Simulation summary

Within HSE06, TiAu2 (I4/mmm) is found to have a mean density of states in a window of roughly ±0.2 eV centred on EF of 0.318 states/eV per atom, an electron spin polarization in an energy window around EF of 33.42 % and a largest local spin magnetic moment μ_spin of 0.706 μ_B.
Within HSE06, the (100) facet of tetragonal BaCoNiP2 (I-4m2, #119) (film thickness 3.8 Å) is found to have a mean density of states in a window of roughly ±0.2 eV centred on EF of 0.292 states/eV per atom.